First-principles data

detailed balance with unit sticking on rev-vdW-DF2 gives Al(C2H5)3 adsorbed on θ-CuAl2(001) with Al termination (remark: this method missed its lab check on binding energies) a log10 of the rate constant for desorption in s⁻¹ at 200 °C of 5.5, a log10 of the rate constant for desorption in s⁻¹ at 300 °C of 7.7 and a log10 of the rate constant for desorption in s⁻¹ at 400 °C of 9.1.
detailed balance with unit sticking on r2SCAN+rVV10//rev-vdW-DF2 gives surface-bound SiClF3 on (10-11)-oriented hexagonal MoSi2 with silicon termination (remark: the same calculation in rev-vdW-DF2 missed its lab check on binding energies) a log10 of the rate constant for desorption in s⁻¹ at 200 °C of 12.9, a log10 of the rate constant for desorption in s⁻¹ at 300 °C of 13.3 and a log10 of the rate constant for desorption in s⁻¹ at 400 °C of 13.5.
detailed balance with unit sticking on optB88-vdW//rev-vdW-DF2 predicts that RhCp(CO)2 adsorbed on Si-terminated MnP-type RhSi(011) (axes b < a < c) (remark: the same calculation in rev-vdW-DF2 missed its lab check on binding energies; some starts fell apart, so it may be short-lived) has a log10 of the rate constant for desorption in s⁻¹ at 200 °C of -2.5, a log10 of the rate constant for desorption in s⁻¹ at 300 °C of 1.1 and a log10 of the rate constant for desorption in s⁻¹ at 400 °C of 3.6.
detailed balance with unit sticking on optB88-vdW//rev-vdW-DF2 predicts that Co(iPr-amd)2 adsorbed on Co/Si-terminated CoSi(100) (iPr-amd: N,N'-diisopropylacetamidinate) (remark: the same calculation in rev-vdW-DF2 missed its lab check on binding energies; close to its periodic image, so may depend on the cell's size) has a log10 of the rate constant for desorption in s⁻¹ at 200 °C of -23.6, a log10 of the rate constant for desorption in s⁻¹ at 300 °C of -15.5 and a log10 of the rate constant for desorption in s⁻¹ at 400 °C of -9.8.
detailed balance with unit sticking on optB88-vdW//rev-vdW-DF2 gives Al(C2H5)2Cl adsorbed on Al-terminated Al3Ta(110) (remark: the same calculation in rev-vdW-DF2 missed its lab check on binding energies; some starts fell apart, so it may be short-lived) a log10 of the rate constant for desorption in s⁻¹ at 200 °C of 1.0, a log10 of the rate constant for desorption in s⁻¹ at 300 °C of 4.0 and a log10 of the rate constant for desorption in s⁻¹ at 400 °C of 6.1.
detailed balance with unit sticking on rev-vdW-DF2 gives CH3C(CH2)CH3/Al3Sc(111) with mixed Al/Sc termination (remark: this method missed its lab check on binding energies) a log10 of the rate constant for desorption in s⁻¹ at 200 °C of 9.8, a log10 of the rate constant for desorption in s⁻¹ at 300 °C of 10.8 and a log10 of the rate constant for desorption in s⁻¹ at 400 °C of 11.5.
detailed balance with unit sticking on optB88-vdW//rev-vdW-DF2 predicts that BH2OC(CH3)(CHC(CH3)(O)) on Ir(211) (remark: the same calculation in rev-vdW-DF2 missed its lab check on binding energies; a bond is so stretched that an adsorbate may be little more than its pieces; some starts fell apart, so it may be short-lived) has a log10 of the rate constant for desorption in s⁻¹ at 200 °C of -9.8, a log10 of the rate constant for desorption in s⁻¹ at 300 °C of -4.9 and a log10 of the rate constant for desorption in s⁻¹ at 400 °C of -1.5.
detailed balance with unit sticking on rev-vdW-DF2 gives W((CH3)3CN)2(N(CH3)2)2 adsorbed on W(110) (remark: this method missed its lab check on binding energies) a log10 of the rate constant for desorption in s⁻¹ at 200 °C of -25.4, a log10 of the rate constant for desorption in s⁻¹ at 300 °C of -16.9 and a log10 of the rate constant for desorption in s⁻¹ at 400 °C of -10.9.
detailed balance with unit sticking on optB88-vdW//rev-vdW-DF2 gives adsorbed cyclo-C(CH2CH3)CH2CH2CHCHCH on the (321) surface of molybdenum (remark: the same calculation in rev-vdW-DF2 missed its lab check on binding energies) a log10 of the rate constant for desorption in s⁻¹ at 200 °C of -11.8, a log10 of the rate constant for desorption in s⁻¹ at 300 °C of -6.4 and a log10 of the rate constant for desorption in s⁻¹ at 400 °C of -2.7.
detailed balance with unit sticking on optB88-vdW//rev-vdW-DF2 gives AlCl3/IrAl(110) with mixed Al/Ir termination (remark: the same calculation in rev-vdW-DF2 missed its lab check on binding energies) a log10 of the rate constant for desorption in s⁻¹ at 200 °C of -4.7, a log10 of the rate constant for desorption in s⁻¹ at 300 °C of -1.1 and a log10 of the rate constant for desorption in s⁻¹ at 400 °C of 1.5.
detailed balance with unit sticking on RPBE//rev-vdW-DF2 gives AlHCl2/NiAl(110) with mixed Al/Ni termination (remark: the same calculation in rev-vdW-DF2 missed its lab check on binding energies) a log10 of the rate constant for desorption in s⁻¹ at 200 °C of 5.0, a log10 of the rate constant for desorption in s⁻¹ at 300 °C of 7.0 and a log10 of the rate constant for desorption in s⁻¹ at 400 °C of 8.3.
detailed balance with unit sticking on r2SCAN+rVV10//rev-vdW-DF2 predicts that CoCp(CO)2 adsorbed on Si-terminated CoSi2(111) (remark: the same calculation in rev-vdW-DF2 missed its lab check on binding energies) has a log10 of the rate constant for desorption in s⁻¹ at 200 °C of 1.8, a log10 of the rate constant for desorption in s⁻¹ at 300 °C of 4.7 and a log10 of the rate constant for desorption in s⁻¹ at 400 °C of 6.6.
detailed balance with unit sticking on rev-vdW-DF2 gives SiCl2(CH3)2 on the (111) surface of copper (remark: this method missed its lab check on binding energies) a log10 of the rate constant for desorption in s⁻¹ at 200 °C of 12.1, a log10 of the rate constant for desorption in s⁻¹ at 300 °C of 12.6 and a log10 of the rate constant for desorption in s⁻¹ at 400 °C of 13.0.
detailed balance with unit sticking on rev-vdW-DF2 gives cyclo-[CH2CH2CH2CHCH] on Si-terminated Mo5Si3(110) (remark: this method missed its lab check on binding energies) a log10 of the rate constant for desorption in s⁻¹ at 200 °C of 2.4, a log10 of the rate constant for desorption in s⁻¹ at 300 °C of 5.2 and a log10 of the rate constant for desorption in s⁻¹ at 400 °C of 7.1.
detailed balance with unit sticking on optB88-vdW//rev-vdW-DF2 predicts that atomic I adsorbed on Ru/Si-terminated CsCl-type RuSi(110) (remark: the same calculation in rev-vdW-DF2 missed its lab check on binding energies) has a log10 of the rate constant for desorption in s⁻¹ at 200 °C of -14.1, a log10 of the rate constant for desorption in s⁻¹ at 300 °C of -9.2 and a log10 of the rate constant for desorption in s⁻¹ at 400 °C of -5.8.
detailed balance with unit sticking on RPBE//rev-vdW-DF2 predicts that BH2N(C(CH3)(NCH3))(CH3)(ad) on the rhodium (111) crystal face (remark: the same calculation in rev-vdW-DF2 missed its lab check on binding energies) has a log10 of the rate constant for desorption in s⁻¹ at 200 °C of 9.5, a log10 of the rate constant for desorption in s⁻¹ at 300 °C of 11.2 and a log10 of the rate constant for desorption in s⁻¹ at 400 °C of 12.4.